Computed values

| formula | case | theory | Bader charge of Ir (ground state) [e] | Bader charge of Ir (with the core hole, counting its charge) [e] |
|---|---|---|---|---|
| Ir(111), with a quarter layer of O in fcc hollows (2×2) | surface Ir atom (bonded to 9 Ir, and to O of the adsorbate; 1.2 Å below the adsorbate-free surface's top heavy atom) beside intact adsorbed acetone, coverage 0.98 per nm² | r²SCAN on r²SCAN+rVV10 geometries | 0.16 | 0.00 |